Calculations on a surface O atom (bonded to H, and to N of the adsorbate; accepting an H bond from O, donating an H bond to O; 0.5 Å above the adsorbate-free surface's top heavy atom) beside reacted NH (turned into H2NO (with OH from the slab, on Si)) on α-quartz SiO2(0001) surface at a geminal hydroxyl coverage of 9.7 nm⁻² (0.70 nm⁻² coverage) with r2SCAN ΔSCF on r2SCAN+rVV10 geometries (remark: its lab check passed, but had no case like this; other products may be lower) yield an O 1s core-electron binding energy (CEBE) from the adsorbate-free substrate's vacuum level on a scale anchored to one measured line of 539.24 eV, an O 1s binding energy shift relative to the substrate peak of 1.24 eV, an initial-state O 1s chemical shift referenced to the substrate signal of 0.92 eV and a final-state contribution to the O 1s core-level shift relative to the substrate peak of 0.32 eV.